DFT results

Task: estimate the HISS result for Mg2Zn4S5Se (P3m1).
Answer: theoretical direct band gap 3.328 eV